DFT results

## ordered Ba$_{0.5}$Sr$_{0.5}$SnF$_6$ (space group R$\bar{3}$m, no. 166)
PBEsol results
V/N: 14 Å^3/atom

## MgLa$_2$Co$_2$ (space group Cmmm, no. 65), no spin
optB88-vdW results
near-Fermi-level density of states (DOS, window half-width ≈ 0.4 eV): 1.283 states/eV per atom

## MoReS$_4$ (space group P$\bar{6}$m2, no. 187)
rev-vdW-DF2 results
formation energy: -0.7 eV atom⁻¹

## Re3Pd5 (space group Cmmm)
r2SCAN results
formation energy: 0.2 eV atom⁻¹

## C$_5$H$_5$ClIN (space group P2$_1$/m, no. 11), -2.25% uniaxial strain along [001]
rVV10 results
strain energy per atom: 0.361 meV/atom
uniaxial stress σ (positive in tension): -0.370 GPa

## YCuSnS3 (space group P2_1/m, No. 11), ε_biax = +1.5% in the (001) plane
PET-OMAD-S (machine-learned potential) results
strain energy per atom: 2.233 meV/atom
⟨σ$_∥$⟩ (tension positive): 1.103 GPa

## Nb$_4$Co$_3$Ni$_3$Ga$_2$ (space group Pm, no. 6)
PBEsol results
near-Fermi-level density of states (DOS, window half-width ≈ 0.4 eV): 1.148 states/eV per atom

## Sr3Ga3Ge2TaO14 (space group P321)
r2SCAN results
V/N: 14 Å^3/atom